Simulation summary

HSE06 (partly with r2SCAN force constants) + T-matrix and Boltzmann transport run on 4H-SiC (P6_3mc, hexagonal), rhodium incorporated on the silicon sublattice, 4H structure, h site of the Si sublattice, defect charge +1, 1 × 10^20 defects per cm³, scattering by free carriers omitted, mean over directions (remark: the same calculation in r2SCAN missed its lab check on dopants that give free carriers; the defect's scattering is probably a little low; from a small supercell, whose images affect the defect strongly) finished: phonon thermal conductivity kph at 300 K for a Casimir length of 20 nm = 26.1 W/mK, phonon thermal conductivity kph at 300 K for a Casimir length of 100 nm = 56.0 W/mK, phonon thermal conductivity kph at 300 K for a Casimir length of 1000 nm = 92.6 W/mK